Calculated properties

With r2SCAN, we obtain for TaCuSi in P4/nmm, no. 129 a cell volume per atom of 13.8 Å3/atom. Calculations on Al7O3(PO4)5 in P1, no. 1 with r2SCAN yield a magnetization M of 0.00 μB per atom. With HSE06, we obtain for Ca2SnO4 in P-62m, no. 189 a calculated minimum direct band gap of 4.38 eV. Measurements on Ca2SnO4 (Pbam) find a band gap of 5.05 eV. Calculations on Sr18NiTi8O36 in C2/m, no. 12 with HSE06 yield a calculated electronic band gap of 2.81 eV. Calculations on Ga2SbSe2 in R-3m with r2SCAN+rVV10 yield a cell volume per atom of 27.1 Å3/atom. Calculations on Ca2N in R-3m, no. 166 with optB86b-vdW yield a magnetization M of 0.00 μB per atom. With r2SCAN, we obtain for Sm3VO7 in C2/m, no. 12 (remark: 4f levels left out) a calculated minimum direct band gap of 3.54 eV. With HSE06, we obtain for CdSb-type ZnAs an E_f of -0.21 eV/atom. Calculations on Ba5Bi6O18 in C2/c, no. 15 with r2SCAN yield a cell volume per atom of 16.5 Å3/atom. Calculations on LiGeS2 in R-3m, no. 166 with r2SCAN+rVV10 yield a shear modulus of elasticity of 41 GPa and a modulus of elasticity in tension of 101 GPa. With ensemble Monte Carlo (on r2SCAN's valleys corrected by HSE06), we obtain for CuCd2GaTe4 in I-4, no. 82 (bands: hse06, direction: fastest, kelvin: 300, field: 100, length: 50) a mean electron velocity over the first 50 nm of travel (E = 100 kV/cm) of 3.57 10⁷ cm/s and a MC-simulated electron mobility μn along the applied field of 2300 cm²/(V s). Calculations on Nb5C4N in P-3m1, no. 164 with r2SCAN yield a relative spread of the superconducting gap Δk across the Fermi surface in r2SCAN of 49 %, an intrinsic coherence length ξ0 from r²SCAN of 86 nm, a clean-limit London penetration depth of 69 nm, a λ⟨ω²⟩ (r2SCAN) of 931 meV² and a logarithmic moment ω_log of the Eliashberg spectral function at the r2SCAN level of 27.1 meV. Calculations on 2H-WSe2 with r2SCAN+rVV10 yield a shear modulus of elasticity of 28 GPa and a modulus of elasticity in tension of 72 GPa. When WSe2 (P63/mmc) is measured, the Young's modulus is 258.6 GPa (monolayer). Calculations on Li2Ca3N6 in P63/mcm, no. 193 with r2SCAN yield a bulk modulus B0 of 75 GPa. Calculations on Cu5NiGa2S8 in Imm2, no. 44 with r2SCAN yield a maximum local magnetic moment of 1.05 Bohr magnetons, a net magnetization of 0.00 T, a magnitude of the spin polarization at the Fermi level of 0.00 % and an energy by which FM order is favored over the best competing order of -19 meV per magnetic atom. With r2SCAN+U, we obtain for RbScTiV2O8 in Cm, no. 8 a shear modulus of elasticity of 55 GPa and a modulus of elasticity in tension of 147 GPa. Calculations on a (100)-oriented surface of InTaO3 in Fd-3m, no. 227 with r2SCAN yield a surface energy γ of 0.97 J/m2. With HSE06, we obtain for K2CoPt2S4 in C2/m, no. 12 a calculated minimum direct band gap of 2.13 eV. Calculations on a (211)-oriented surface of Th3SnO8 in P2/c, no. 13 with r2SCAN yield a surface energy γ of 1.06 J/m2. With r2SCAN, we obtain for AgSi2BP4 in I-42m, no. 121 a cell volume per atom of 17.0 Å3/atom. Calculations on Li2TiS3 in R-3, no. 148 with r2SCAN yield a magnetization M of 0.00 μB per atom. With HSE06, we obtain for Zn2GeCl3F3 in Pna21, no. 33 a calculated electronic band gap of 5.37 eV. Calculations on Mg4Ti2O3N3 in P-3m1 (wavelength: 555, thickness: 200) with PBEsol, for the best-conducting or the mean polarisation yield an interband onset energy (interband ε₂ = 1, best-conducting or average polarisation) of 0.89 eV. With a fit to the RPA's screening (on r2SCAN's bands), we obtain for VO2F in P63/m, no. 176 an inverse screening radius of 1.29 Å⁻¹.